Simulation summary

MEAM (force field) gives CoCu₃ [Cmmm, #65] (ε_biax = +3% in the (001) plane) an energy relative to the unstrained cell of 16.83 meV/atom and a mean in-plane stress, positive in tension of 7.410 GPa.
SevenNet-0 (machine-learned potential) predicts that ZrMo₃N₄ [P3̄m1, #164] (under +1.12% shear between [11̄00] and [0001]) has an energy relative to the unstrained cell of 0.440 meV/atom and a shear stress of 1.181 GPa.
MACE-MPA-0 (machine-learned potential) gives Ti₃Co₂Al₂ [C2/m, #12] (ε_biax = -1.5% in the (001) plane) an energy relative to the unstrained cell of 3.559 meV/atom and a mean in-plane stress, positive in tension of -2.599 GPa.
MACE-MPA-0 (machine-learned potential) predicts that MnNiB₂P₂ [Pm, #6] (ε_biax = +1.2% in the (010) plane) has an energy relative to the unstrained cell of 2.499 meV/atom and a mean in-plane stress, positive in tension of 3.075 GPa.